Task: estimate the r²SCAN result for Ar_i in tungsten carbide (WC) (space group P-6m2, No. 187) (another low site, Ar takes a site of C and pushes that atom out, Ar next to 6 W and 3 C, host C displaced off the lattice sites, 0.43 Å from the nearest ideal C site).
Answer: QTAIM atomic charge q(Ar) -0.40 e and Bader atomic volume of argon 10.9 Å^3

Q: What does r²SCAN give for a single C atom inserted into amorphous Ti47N33O20 (mean over cells) (remark: not checked against measurements; a site's energy may be too low, if the glass itself settled; a most stable site has a host atom moved to another place, and a lower one may have been missed; an unconverged hop may be higher; the chain of hops may not join up in DFT; a learned potential made the glass)?
A: The ΔZPE of the diffusion activation energy is -0.01 eV.

Q: What does HSE06-D3(BJ)//r²SCAN+rVV10 with a ωB97M-V cluster correction give for the etch step (*Ge)(*GeH)2GeF + HF(g) + NH3(g) → (*GeH)2GeF2 + *GeH + NH3(g) (HF breaking the Ge-Ge back bond, with NH3 as the proton's relay) on H-covered Ge(110) with one adatom bound to each topmost Ge (1.36 nm² cell) (remark: r2SCAN+rVV10 missed its lab check on barriers; a higher saddle may lie on the way; a lower path may exist; the saddle covers only a later part of the step)?
A: The forward barrier from the adsorbed state is 1.76 eV and the TS energy relative to isolated reactants is 0.82 eV.

Q: What does rev-vdW-DF2 give for the elementary step SiH2Cl2* → SiHCl2* + H* on the F-precovered (10.2 per nm²) Si-terminated IrSi(011) surface, axes b < a < c (1.57 nm² cell) (remark: this method missed its lab check on clean surfaces' barriers; the surface itself rearranges; the layer rearranges into a lower form than its reference; an adsorbed state may be short-lived; it may split as it lands; the layer has a lower arrangement that the search missed; counts from the reactant's rearranged layer; the search may have missed a lower arrangement of the layer; may include a further rebuilding of the surface)?
A: The activation energy (E_a) relative to the adsorbed reactant state is 0.44 eV.

Task: estimate the HSE06 on r²SCAN geometries result for an O atom (bonded to 2 In and 1 Zn; to 3 In and 1 Zn without the defect; 2.62 Å from the defect) at an O vacancy holding one H (charge -1; as H on metal; the missing O was bonded to 3 In and 1 Zn; nearest metals Zn at 1.8 Å, In at 1.9 Å, Zn at 2.0 Å, In at 2.8 Å and In at 3.7 Å) in amorphous InZnO_x (In/Zn = 1/3) (remark: such values missed their lab check; a learned potential made the glass; it may ionize in a larger cell; metals trap two of the electrons, and in HSE06 such forms are almost never as stable as charge +1; includes a lasting rearrangement of the glass).
Answer: C_Q (e²qQ/h) of ¹⁷O 4.01 MHz

Task: estimate the transition-state theory on rev-vdW-DF2 on r²SCAN+rVV10 geometries result for one CO molecule in amorphous TiSi2O6 (remark: not checked against measurements; a learned potential made the glass; uncertain by an order of magnitude or more; a real film may be far more permeable).
Answer: log₁₀[P/(mol m⁻¹ s⁻¹ Pa⁻¹)] for the dilute gas at 25 °C, 5-cell median -34.8, log₁₀[P/(mol m⁻¹ s⁻¹ Pa⁻¹)] for the dilute gas at 200 °C, 5-cell median -27.8, log₁₀[P/(mol m⁻¹ s⁻¹ Pa⁻¹)] for the dilute gas at 400 °C, 5-cell median -24.1 and log₁₀[P/(mol m⁻¹ s⁻¹ Pa⁻¹)] for the dilute gas at 900 °C, 5-cell median -20.3

Q: What does ωB97M-V//r²SCAN+rVV10 give for XeF2 adsorbed on bare hexagonal La2O3(0001) (coverage 0.83 per nm², reacted: split into Xe (on La) and 2 × F (on La), 2 Xe-F bonds opened) (remark: not checked against measurements; other products may be lower)?
A: The energy of reactive adsorption from the gas phase, negative for exothermic adsorption is -4.71 eV.

Task: estimate the rev-vdW-DF2 result for an ordered monolayer of the thiol C7H8S (R-SH → RS* + H*, R = benzyl, H* on a surface anion) on (-111) face of bare monoclinic ZrO2 (2.25 molecules per nm², 1 per cell) (remark: this kind of calculation missed its lab check).
Answer: film thickness from the topmost atom of the uncoated substrate to the topmost atom of the monolayer, ignoring hydrogen 3.6 angstrom

Task: estimate the r²SCAN result for an In atom (bonded to 5 O; 3.45 Å from the defect) at an O vacancy holding one H (charge +1; as H on metal; the missing O was bonded to 1 In and 2 Zn; nearest metals Zn at 1.8 Å, Zn at 1.9 Å, In at 2.4 Å, In at 3.4 Å and Zn at 3.5 Å) in amorphous In-Zn oxide (In:Zn = 1:1) (remark: such values missed their lab check, which had only other elements; a learned potential made the glass).
Answer: ¹¹⁵In quadrupolar coupling constant C_Q -139 MHz and asymmetry parameter η of the electric field gradient tensor 0.66

Task: estimate the r²SCAN result for Ir_Ga in CuAu-I ordered In0.5Ga0.5As (space group P-4m2, No. 115) (In and Ga in alternate (001) planes (the real alloy is mostly random), charge +2, atom: Ga with 4 As at 2.46 to 2.56 Å, 4.2 Å from the defect).
Answer: net Bader charge on Ga in the ground state 0.66 e and Bader charge difference Δq of Ga (defective minus pristine crystal) -0.02 e

Task: estimate the HISS result for a regular Si-O bond near the interface of amorphous SiO2 on β-Ga2O3(-201) (1.7 Å into the amorphous SiO2 from interface 1, total charge 0, reaction: Si-O + HF → Si-F + H-O) (remark: one path at one site in one model; the bonds that change differ from those named; an end point may not be fully relaxed; the reactants have a lower arrangement; not checked against measurements).
Answer: reaction energy -1.09 eV

Q: What does PBEsol on r²SCAN+rVV10 geometries give for a wurtzite AlN(0001) capacitor with Ru(0001) electrodes under short-circuit boundary conditions (8 cation planes thick, hcp Ru strained to fit the film, abrupt single-domain model, with 2/3 N added for each outermost cation at its top interface, polarized toward the top interface) (remark: the same calculation in HSE06 missed its lab check)?
A: The electron barrier Φ_e at the interface with negative bound polarization charge is 2.58 eV, the n-type Schottky barrier with polarisation pointing towards the interface is 2.54 eV, the depth of the valence-band maximum below the electrode Fermi level (P away from the interface) is 1.64 eV and the hole barrier height for polarization directed toward the interface is 1.68 eV.

Task: estimate the r²SCAN with semicore states result for a Ga atom (bonded to 4 O at 1.83 to 1.90 Å) in amorphous GaZnO_x (Ga/Zn = 1/1) (defect-free, quenched sample 3) (remark: such values missed their lab check; a learned potential made the glass).
Answer: ⁷¹Ga quadrupole coupling C_Q (eQV_zz/h) 23.2 MHz

Q: What does RPBE on rescaled PBEsol geometries give for the (465) face of nickel (Ni) (space group Fm-3m, No. 225) (unreconstructed, vicinal to (111)) (remark: not checked against measurements)?
A: The E_vac − E_F is 4.63 eV.
In the lab, Ni (Fm-3m) shows a work function of 5.2 eV.

Q: What does r²SCAN give for S_O-Y_Hf in monoclinic hafnium oxide (charge +3, on the O site with 3 Hf at 2.04 to 2.14 Å, atom: O with 1 S at 1.73 Å, 2 Hf at 2.17 to 2.34 Å and 1 Y at 2.28 Å, 1.7 Å from the defect)?
A: The net Bader charge on O in the ground state is -1.23 e and the Bader charge difference Δq of O (defective minus pristine crystal) is 0.06 e.

Q: What does HSE06 ΔSCF on r²SCAN+rVV10 geometries give for a surface Zn atom (bonded to 2 F and O, and to F of the adsorbate; 1.1 Å below the adsorbate-free surface's top heavy atom) beside reacted WF6 (split into F5W (on O and Zn) and F (on Zn)) on fluorinated wurtzite ZnO(10-10), with 11.9 F per nm² (coverage 0.75 per nm²) (remark: its lab check passed, but had no case like this; the surface is metastable, as it has a lower form; other products may be lower)?
A: The ΔE_B(Zn 2p3/2) relative to the substrate line is 0.44 eV.